Q: What does DFT (PBEsol) give for Y<sub>2</sub>Si<sub>2</sub>Se<sub>7</sub> in #12?
A: The formation energy per atom is -0.9 eV/atom.

Task: estimate the AM05 result for MgLaCuGa<sub>2</sub> in #119.
Answer: density of electronic states g(E) within roughly 0.2 eV on either side of the Fermi level 0.482 states/eV per atom